Simulation summary

sphalerite-type GaN with Hf occupying 12.5% of the cation sublattice and compensating vacancies occupying 4.17% of it, fully relaxed, single Ga$_{40}$Hf$_6$N$_{48}$ SQS by HSE06 on r2SCAN+rVV10 geometries (remark: not checked against measurements) → energy relative to the wurtzite phase 53.0 meV per formula unit
rock salt AlN with Y on 4.17% of the cation sites, stress-free, one quasi-random Al46Y2N48 cell by r2SCAN (remark: the same calculation in r2SCAN+rVV10 missed its lab check) → energy relative to the wurtzite phase 372.6 meV per formula unit